Computed values

Rb₂NaMnBr₆ (space group I4/m)
functional: r2SCAN+U
net magnetic moment: 0.40 μB per atom

Cs₂MoI₃Br₃ (space group Amm2)
functional: r2SCAN+rVV10
density: 4.63 g/cm³
energy above competing phases: 56 meV/atom
cohesive energy: 2.97 eV/atom